Calculated properties

Within rev-vdW-DF2//PBE0-D3(BJ), the gas-phase reaction SiHF3 → SiF2 + HF (remark: the same calculation in ωB97M-V missed its lab check on main-group barriers) is found to have a ΔH‡_298 (single step) of 318.9 kJ mol⁻¹. Within PBEsol ΔSCF on r2SCAN geometries, C_B in h-BN (P63/mmc) (at the measured lattice, charge +1, atom: N with 1 C at 1.37 Å and 2 B at 1.49 Å, 1.4 Å from the defect) (remark: such values missed their lab check) is found to have a N 1s binding energy shift with respect to the pristine bulk of 2.52 eV.